Computed values

Sc3AgGa2 (#123)
functional: r²SCAN
remark: metallic, and in good metals electrons carry most of the heat
ratio of bulk to shear moduli (K/G): 3.14
P-wave velocity V_P: 4.70 km/s
transverse elastic wave velocity v_t: 2.22 km/s
Debye velocity: 2.50 km/s
Debye temperature: 278 K
minimum lattice thermal conductivity: 0.71 W/mK

Sr3Ta2VO9 (#164)
functional: r²SCAN+U
ratio of bulk to shear moduli (K/G): 1.64
P-wave velocity V_P: 6.42 km/s
transverse elastic wave velocity v_t: 3.72 km/s
Debye velocity: 4.13 km/s
Debye temperature: 524 K
minimum lattice thermal conductivity: 1.4 W/mK